First-principles data

Formula; Space group; Functional; Largest atomic moment [μB]; Magnetisation [T]; Lead of parallel spins over the best other order [meV per magnetic atom]
orthorhombic CuVBr3; Cmcm; r2SCAN+U+rVV10; 2.54; 0.00; -74.6